DFT results

LDA on r2SCAN+rVV10 geometries run on short-circuited W(110)/Hf0.5Zr0.5O2(001)/W(110) capacitor with a polar Pca2_1 film, 8 cation planes thick, ordered alloy, bcc W strained to fit the film, abrupt single-domain model, polarization counted from cubic fluorite, with W in place of all the outermost cations and 1 O added for each outermost cation at its top interface (remark: not checked against measurements; such voltages were far off in lab checks, mostly with the wrong sign) finished: top-minus-bottom electron barrier asymmetry at D = 0, expressed as a voltage = 0.25 V
r2SCAN+rVV10 run on wurtzite AlN(0001) thin-film capacitor with its top and bottom Pt(111) electrodes shorted together, 8 cation planes thick, fcc Pt strained to fit the film, single domain, with 1/3 O added for each outermost cation at its top interface (remark: not checked against measurements; an electrode reconstructed; an interface reacted; such voltages were far off in lab checks, mostly with the wrong sign) finished: top-minus-bottom electron barrier asymmetry at D = 0, expressed as a voltage = -0.74 V
TASK on r2SCAN+rVV10 geometries run on short-circuited Mo(110)/HfO2(001)/Mo(110) capacitor with a polar Pca2_1 film, 8 cation planes thick, bcc Mo strained to fit the film, abrupt single-domain model, polarization counted from cubic fluorite, with 1/2 O removed for each outermost cation at its top interface (remark: not checked against measurements; such voltages were far off in lab checks, mostly with the wrong sign) finished: top-minus-bottom electron barrier asymmetry at D = 0, expressed as a voltage = -0.87 V
RPBE on r2SCAN+rVV10 geometries run on short-circuited TiN(111)/Al0.67Sc0.33N(0001)/TiN(111) capacitor with a wurtzite film and Ti-terminated electrodes, 8 cation planes thick, ordered alloy with zigzag chains of the rarer cation, rock-salt TiN strained to fit the film, single domain, with Y in place of all the outermost cations at its top interface (remark: not checked against measurements; the electrode is strained by up to 5.6%; an interface reacted; carriers spilled into the film in r2SCAN+rVV10, so barriers and fields reflect a pinned band edge, not the interface; such voltages were far off in lab checks, mostly with the wrong sign) finished: top-minus-bottom electron barrier asymmetry at D = 0, expressed as a voltage = -0.99 V
RPBE on r2SCAN+rVV10 geometries run on a shorted capacitor of polar (Pca21) Hf0.5Zr0.5O2 (001) between Mo(110) electrodes, 8 cation planes thick, ordered alloy, bcc Mo strained to fit the film, abrupt single-domain model, polarization counted from cubic fluorite, with 1 O added for each outermost cation at its top interface (remark: not checked against measurements; such voltages were far off in lab checks, mostly with the wrong sign) finished: top-minus-bottom electron barrier asymmetry at D = 0, expressed as a voltage = 0.19 V